DFT results

Ga2NiRh3 in No. 164 by PBEsol => density of states within about 0.2 eV of the Fermi level 0.933 states/eV per atom, shear modulus (Hill average) 71.92 GPa, Young's modulus (Hill average) 194.7 GPa, elastic constant C11 358.7 GPa, elastic constant C12 179.3 GPa, elastic constant C13 139.3 GPa
Cu2GeS2Se in No. 44 by WC => density of states within about 0.2 eV of the Fermi level 0.063 states/eV per atom
ZnRuYSi2 in No. 119 by PBEsol => density of states within about 0.2 eV of the Fermi level 0.743 states/eV per atom, shear modulus (Hill average) 58.76 GPa, Young's modulus (Hill average) 154.5 GPa, elastic constant C11 191.3 GPa, elastic constant C12 87.65 GPa, elastic constant C13 122.3 GPa
GaNiLa in No. 187 by HSEsol => density of states within about 0.2 eV of the Fermi level 0.606 states/eV per atom, mean Fermi velocity 5.533 10⁵ m/s
BiZr2Sb in No. 160 by HISS => density of states within about 0.2 eV of the Fermi level 0.172 states/eV per atom, mean Fermi velocity 3.112 10⁵ m/s
Hg3S2Se in No. 71, in the Cd3S2Se lattice by HSE06 => density of states within about 0.2 eV of the Fermi level 0.326 states/eV per atom
Mo2W5 in R-3m, on the lattice of Ta2W5 by LDA => density of states within about 0.2 eV of the Fermi level 0.524 states/eV per atom
PbSnIn2 in No. 119, -2% [010] uniaxial strain by PBEsol+D3(BJ) => density of states within about 0.2 eV of the Fermi level 0.533 states/eV per atom
Ti3W4 in No. 160 by HSE06 => density of states within about 0.2 eV of the Fermi level 0.667 states/eV per atom
Ba3InO in Pm-3m, +1% biaxial strain in the (001) plane by rSCAN => density of states within about 0.2 eV of the Fermi level 0.944 states/eV per atom
CuTaTiC in No. 160 by PBEsol => density of states within about 0.2 eV of the Fermi level 0.508 states/eV per atom, mean Fermi velocity 2.459 10⁵ m/s, shear modulus (Hill average) 45.67 GPa, Young's modulus (Hill average) 126.0 GPa, elastic constant C11 318.4 GPa, elastic constant C12 122.3 GPa
W3N2 in R-3m by r²SCAN+rVV10 => density of states within about 0.2 eV of the Fermi level 0.461 states/eV per atom